| compound | system | method | remark | result |
|---|---|---|---|---|
| surface reaction MoCl_ad → Mo_ad + Cl_ad on Si/Mo(110) (Si precoverage 14.3 atoms nm⁻²) | in-plane cell area 1.12 nm² | RPBE//rev-vdW-DF2 | the surface itself rearranges; the barrier may be too high, as the path starts above the reactants' lowest state | E_a from the adsorbed reactant 0.68 eV; E_a,rev (from separately adsorbed products) 0.46 eV |
| •Si≡N3 defect near the interface of Si3N4 on polar-face Al0.25Ga0.75N | 1.0 Å into the amorphous Si3N4 from interface 2, the N face, (000-1), of Al0.25Ga0.75N against Si3N4, total charge 0, reaction: Si• + H2 → Si-H + H | LC-ωPBE | one path at one site in one model; not checked against measurements | initial-state energy on the reaction path, measured from the bare neutral dangling bond and isolated H2 0.15 eV; energy of the transition state with respect to the neutral dangling bond plus free H2 0.74 eV; ΔE(∞), reactants and products each at infinite separation 0.49 eV |
| interstitial N2 molecule in amorphous In-Ga-Zn oxide (In:Ga:Zn = 3:1:2) | charge 0, as an N2 molecule, with N bonded to Zn at 2.48 Å, and N bonded to no metal | DFT-r2SCAN | a learned potential made the glass | bond length d(N-N) 1.095 Å; highest harmonic vibrational frequency of the defect atoms (host fixed) 2362 cm^-1; average Bader charge of those N atoms -0.06 e |
| HfSiO4 (amorphous) | reaction Hf-O + H2O → Hf-OH + H-O of one molecule with one Hf-O bond, one typical site: 2.24 Å bond, attacked Hf with 6 O neighbors, leaving O with 1 Si and 2 Hf neighbors, angles to the bond 104° and 127° | r2SCAN+rVV10 | this method missed its lab check on reaction energies; a learned potential made the glass; other bonds change too; the search is unsure in glasses with a metal; the attacked bond doesn't fully break | E(product) − E(empty glass) − E(free molecule) -0.30 eV |